First-principles data

splitting of OCCHCO* into co-products CHCO* and CO* on the (10-11) face of ruthenium by rev-vdW-DF2 -> breaking C–C bond length in the transition state 1.58 Å, rigid-slab imaginary frequency at the first-order saddle point, given as a positive number 157 cm-1, net atomic Bader charges summed over the adsorbate in the transition state -0.98 e, zero-point energy contribution to the forward activation barrier -0.07 eV
CH3C(a) → CH3(a) + C(a) on the iridium (111) surface by rev-vdW-DF2 -> breaking C–C bond length in the transition state 2.02 Å, rigid-slab imaginary frequency at the first-order saddle point, given as a positive number 426 cm-1, net atomic Bader charges summed over the adsorbate in the transition state -0.36 e, zero-point energy contribution to the forward activation barrier -0.08 eV